First-principles data

We ran PBEsol on SrYAgSTe2 in Cmcm and found that its heat of formation is -1.37 eV/atom.
When intermetallic U2ReAl3 in P6_3/mmc is calculated with SevenNet-0 (machine-learned potential), the heat of formation is -0.26 eV/atom.